First-principles data

With PET-OMat-S (machine-learned potential), we obtain for CuPt-ordered InAlP2 (R3m) (at 6 GPa) a lattice thermal conductivity at 300 K, averaged over x, y and z of 27.31 W/(m·K), a lattice thermal conductivity κ⊥ (normal to c) at 300 K of 29.95 W/(m·K), a κL,c(300 K) of 22.02 W/(m·K) and a Tr(κL)/3 at 300 K with zero isotopic mass variance of 27.36 W/(m·K). Calculations on CaGe₄O₉ (C2) (+1% biaxial strain parallel to (010)) with DFT (PBEsol) yield a static k value of 14.7. Calculations on In₃Co₂ (P3̄m1) with PET-OMat-S (machine-learned potential) yield a Hill-averaged shear modulus GH of 47.17 GPa, a VRH Young's modulus of 121.8 GPa, an elastic stiffness coefficient c11 of 153.4 GPa, an elastic stiffness coefficient c12 of 74.48 GPa, an elastic stiffness coefficient c13 of 55.92 GPa and an elastic stiffness coefficient c33 of 194.4 GPa. Calculations on ordered Zr₄Al₀.₅In₀.₅ (P4/m) with r2SCAN+SOC yield a density of states within about 0.4 eV of the Fermi energy of 1.010 states/eV per atom and a ΔE_mix vs. I4/m Zr₄Al and I4/m Zr₄In of -8.629 meV/atom. Calculations on ordered Pd₂In₀.₅Ga₀.₅Al₂ (C2/m) (under 3 GPa pressure) with HSE06 hybrid DFT yield a volume of 16.4 A^3/atom. Calculations on MoLi₂NaF₆ (R3̄) with r2SCAN meta-GGA yield a maximum site-projected spin moment of 1.992 Bohr magnetons. With DFT (PBEsol), we obtain for Nb₂TiSi₂ (P4/mbm) a volume of 15.3 A^3/atom. Calculations on ordered Cd₀.₂₅Hg₀.₂₅Zn₀.₅Te₀.₅Se₀.₅ (P2) with DFT (PBEsol) yield a volume of 28.0 A^3/atom. With HISS, we obtain for AlCu₂Pt (P4/mmm) a density of states within about 0.4 eV of the Fermi energy of 0.263 states/eV per atom. Calculations on Ba₄PI₄Br (C2/m) with DFT-LDA yield an electron band mass of 0.48 m_e. Calculations on AgYMg₂ (F4̄3m) with r2SCAN meta-GGA (remark: without LO-TO splitting) yield a highest Γ-point phonon frequency of 250 cm⁻¹. Calculations on Ca₂S₅O (C2) with DFT (PBEsol) yield a harmonic average of the effective mass of holes over crystal directions of 0.616 m_e and a highest zone-center phonon frequency of the computed cell of 645.3 cm⁻¹. Calculations on TiSe₂ (Pbcn) (-2.4% (001) biaxial strain, out-of-plane dimension fixed) with r2SCAN meta-GGA yield a strain-induced change in total energy of 11.94 meV/atom and a mean in-plane stress σ∥ (positive = tensile) of -3.877 GPa. Calculations on AlIr₂ZrY (I4̄m2) (ε_[001] = -2.4%, uniaxial) with mBEEF (remark: doubtful) yield a strain-induced change in total energy of 5.329 meV/atom. With DFT (PBEsol), we obtain for MoZrN (P4/nmm) (under 16 GPa pressure) a volume of 12.5 A^3/atom. With PBEsol+SOC, we obtain for SnRuCoMn (Pmmm) a density of states within about 0.2 eV of the Fermi energy of 0.589 states/eV per atom, a maximum site-projected spin moment of 3.260 Bohr magnetons and a maximum absolute m_orb over all atomic sites of 0.033 Bohr magnetons. With r2SCAN meta-GGA, we obtain for InAu₂Ca (Fm3̄m) a lattice constant a of 6.984 Å, a calculated density of 10.70 g/cm³ and a mean NN distance of 3.024 Å. Calculations on GaTi₂S (R3m) with SevenNet-l3i5 (machine-learned potential) yield an elastic stiffness coefficient c44 of 69.37 GPa, a ν_VRH of 0.351, a longitudinal wave velocity of the polycrystalline aggregate of 5.848 km s⁻¹, a shear sound speed (polycrystalline) of 2.800 km s⁻¹ and a Debye temperature derived from elastic moduli of 370.9 K. With HISS, we obtain for ordered Hf₀.₂₅Ti₀.₇₅N (Pm3̄m) a calculated E_gap of 0.00 eV. Calculations on MgLu3O (R-3m) (on the lattice of MgGd3O) with HISS yield a density of states within about 0.4 eV of the Fermi energy of 0.588 states/eV per atom. Calculations on ZrHf₂N (Immm) (keeping the Hf₂TiN lattice) with HSE06 hybrid DFT yield a calculated E_gap of 0.00 eV. Calculations on ScRbF₂Br₂ (P4/mmm) with HSE06 hybrid DFT yield a volume of 25.5 A^3/atom. Calculations on HfAg₂LiNaS₄ (P4̄2m) (+2% biaxial strain parallel to (001)) with DSH yield a calculated E_gap of 3.80 eV. With r2SCAN meta-GGA, we obtain for Mg2V2O7 (P-1) a calculated direct band gap of 3.137 eV. Calculations on InPt₅ (P6̄2m) with DFT-LDA yield a volume of 15.5 A^3/atom. With HSE06 hybrid DFT, we obtain for ordered Al₀.₂₅In₀.₇₅P₀.₇₅Sb₀.₂₅ (Pm) a calculated E_gap of 0.88 eV. With vdW-DF-cx, we obtain for IrCaSi₃ (I4mm) a density of states within about 0.2 eV of the Fermi energy of 0.378 states/eV per atom. With OFR2, we obtain for Ta₆BSi₂ (P6̄2m) a density of states within about 0.2 eV of the Fermi energy of 0.980 states/eV per atom. Calculations on Na3TaSe4 (I-42m) (at 3 GPa) with DFT (PBEsol) (remark: without LO-TO splitting) yield a highest Γ-point phonon frequency of 290 cm⁻¹. With WC, we obtain for BeZnS2 (P-4m2) a ΔHf of -0.95 eV per atom. Calculations on AuV (P4/nmm) (under 16 GPa pressure) with revTPSS yield a volume of 14.1 A^3/atom. Calculations on Ge₃Si₁₁ (I4̄m2) with DFT (PBEsol) (remark: without LO-TO splitting) yield a highest Γ-point phonon frequency of 496 cm⁻¹.